compound	symmetry	theory	remark	result
SmRh3O6	No. 12	HSE06	4f levels left out	calculated band gap 3.34 eV
Ba2LaTaO6	P21/c	HSE06	-	ΔEf -3.19 eV atom⁻¹
HfGaSb	No. 129	r2SCAN+rVV10	-	V/N 21.0 Å^3/atom
tungsten ditelluride (WTe2)	No. 62	r²SCAN	-	V/N 27.9 Å^3/atom